DFT results

| Compound | Space group | System | Method | Remark | Magnetic moment [μB/atom] |
|---|---|---|---|---|---|
| cubic Sr2IrNiO6 | - | - | DFT-HSE06 | - | 0.50 |
| Co2Ni3Ag | P4/mmm | - | DFT-PBEsol | - | 0.87 |
| CoAu | P4/nmm | - | WC | - | 0.84 |
| VPbO2 | R-3m | -2% uniaxial strain along [11-20] | DFT-r2SCAN | - | 0.46 |
| HfZrMoCo | P4mm | on the lattice of HfZrMoRh | MS-B86bl | - | 0.12 |
| Mn2FeGe | F-43m | - | PBEsol+SOC | doubtful | 0.50 |
| MnPtO4 | I41md | - | PBEsol+SOC | not the ground state | 0.49 |
| YScCuNi | F-43m | on the lattice of YScIrNi | DFT (LDA) | - | 0.00 |